Computed values

Task: estimate the DFT (r2SCAN) result for Ni3CuAlSi3 (R3).
Answer: enthalpy of formation -0.3 eV atom⁻¹